Crystal; Symmetry; System; Theory; Remark; Result
ordered Cd₀.₅Zn₀.₅O; P3m1; +1.5% shear strain between [0001] and [1-100]; DFT-PBE; -; "E_strain 0.198 meV per atom; shear stress 0.293 GPa"
CuAu-ordered InAgSe₂; -; -1.5% biaxial strain in the (110) plane; MACE-MPA-0+D3(BJ) (machine-learned potential); -; "E_strain 0.851 meV per atom; avg. in-plane stress (+ = tension) -0.336 GPa"
orthorhombic Sb₂Se₃; Pnma; -2.25% biaxial strain in the (100) plane; MACE-MPA-0+D3(BJ) (machine-learned potential); -; "E_strain 5.165 meV per atom; avg. in-plane stress (+ = tension) -1.355 GPa"
Ni₃Co₃Fe₂; P4̄m2; +0.75% biaxial strain in the (001) plane; MEAM (force field); -; "E_strain 1.009 meV per atom; avg. in-plane stress (+ = tension) 1.880 GPa"
HgBaGeSe₄; Ama2; +5.4% shear strain between [001] and [010]; PET-MAD-S 1.6 (machine-learned potential); -; "E_strain 5.648 meV per atom; shear stress 1.058 GPa"
AlGaNP; Cm; +0.8% biaxial strain in the (001) plane; DFT-PBEsol; -; "E_strain 1.132 meV per atom; avg. in-plane stress (+ = tension) 1.558 GPa"
ZrO₂; P4₂/nmc; -1% uniaxial strain along [100]; DFT-PBEsol; -; "E_strain 0.899 meV per atom; uniaxial stress σ (positive in tension) -2.413 GPa"
InBi₂SbTe₆; -; two-dimensional crystal, +2% biaxial strain in its plane; DFT-PBE; -; "E_strain 4.790 meV per atom; avg. in-plane σ_2D (tension > 0) 1.220 N/m"
wurtzite GaAs; P6₃mc; +6.75% shear strain between [11-20] and [1-100]; rSCAN; -; "E_strain 15.47 meV per atom; shear stress 3.194 GPa"
SnLi₈O₆; R3̄; -2% biaxial strain in the (10-10) plane; PET-OMat-S (machine-learned potential); -; "E_strain 4.375 meV per atom; avg. in-plane stress (+ = tension) -4.001 GPa"
Bi₂TiS₆; Fdd2; -0.75% biaxial strain in the (001) plane; DFT (LDA); -; "E_strain 0.371 meV per atom; avg. in-plane stress (+ = tension) -0.255 GPa"
ordered Mo₀.₂₅W₀.₇₅S₂; R3m; -2.25% biaxial strain in the (0001) plane, other dimensions held; GFN1-xTB (tight binding); -; "E_strain 13.09 meV per atom; avg. in-plane stress (+ = tension) -5.739 GPa"
Mn2FeCo3Ni6; Pmm2; -0.8% biaxial strain in the (001) plane; MACE-MPA-0 (machine-learned potential); -; "E_strain 1.275 meV per atom; avg. in-plane stress (+ = tension) -2.284 GPa"
ordered Zr₀.₅Ti₀.₅Si; P2₁/m; +1% biaxial strain in the (010) plane; MACE-MPA-0 (machine-learned potential); -; "E_strain 2.802 meV per atom; avg. in-plane stress (+ = tension) 2.723 GPa"
Pb4S2SeTe; R3m; -3% biaxial strain in the (0001) plane; DFT-PBE; -; "E_strain 12.60 meV per atom; avg. in-plane stress (+ = tension) -2.295 GPa"
LiKTe; P4/nmm; +3% biaxial strain in the (001) plane; PET-OMAD-S (machine-learned potential); -; "E_strain 5.418 meV per atom; avg. in-plane stress (+ = tension) 0.959 GPa"
C; Fd3̄m; +1.5% biaxial strain in the (001) plane; GFN1-xTB (tight binding); -; "E_strain 9.122 meV per atom; avg. in-plane stress (+ = tension) 17.14 GPa"
ordered ZrGe₀.₅Si₀.₅O₄; I4̄; -2% biaxial strain in the (001) plane; CHGNet 0.3.0 (machine-learned potential); -; "E_strain 9.067 meV per atom; avg. in-plane stress (+ = tension) -7.150 GPa"
Sn2S3Se; Ima2; -1% biaxial strain in the (001) plane; DFT-PBE; -; "E_strain 1.517 meV per atom; avg. in-plane stress (+ = tension) -0.827 GPa"
GdCoNi4; Cmmm; +0.5% uniaxial strain along [100]; PET-OMat-S (machine-learned potential); -; "E_strain 0.164 meV per atom; uniaxial stress σ (positive in tension) 0.767 GPa"
Ge₂Bi₂Te₅; Cm; -3% uniaxial strain along [010], other dimensions held; SevenNet-l3i5 (machine-learned potential); -; "E_strain 10.17 meV per atom; uniaxial stress σ (positive in tension) -3.380 GPa"
InAgAsCl; P3m1; +1% biaxial strain in the (0001) plane; DFT-PBEsol; -; "E_strain 1.364 meV per atom; avg. in-plane stress (+ = tension) 0.793 GPa"
MnFe2Co2; Fmmm; +2.25% biaxial strain in the (001) plane, other dimensions held; DFT-PBEsol; doubtful; E_strain 14.29 meV per atom
27R-SiC; -; -1% uniaxial strain along [1-100]; EDIP (force field); -; "E_strain 1.260 meV per atom; uniaxial stress σ (positive in tension) -3.887 GPa"